Compound & Space group & Method & Result \\
\hline
cesium copper palladium selenide (CsCuPd3Se4) & P3m1 & DD-RSH-CAM with spin-orbit coupling & calculated Eg 2.1 eV \\
indium titanium sulfide (In4TiS4) & P21/c & r²SCAN+rVV10 & ρ 4.39 g cm⁻³; energy above the convex hull of competing phases 152 meV per atom; E_coh per atom 3.79 eV/atom \\